Simulation summary

[DFT (LDA)] ZrTaSeTe3 (P3m1, no. 156): mean density of states in a window of roughly ±0.4 eV centred on E_F = 0.457 states/eV per atom
[DFT (r2SCAN)] V3RuNi3Si5 (R3m, no. 160): mean density of states in a window of roughly ±0.4 eV centred on E_F = 0.442 states/eV per atom, near-E_F spin polarization = 8.18 %, largest local magnetic moment (spin contribution) = 0.946 Bohr magnetons
[hybrid DFT (HSE06)] Sr4Ca6Pd3Ir (P1, no. 1): mean density of states in a window of roughly ±0.4 eV centred on E_F = 0.406 states/eV per atom
[DFT-PBEsol] Zr3In (I4/mmm): mean density of states in a window of roughly ±0.4 eV centred on E_F = 0.955 states/eV per atom